Computed values

We ran DFT-PBEsol on Hf2 Ni4 Ru3 [C2/m] and found that its average distance from the Ru site to its 8 nearest neighbors is 2.496 Å.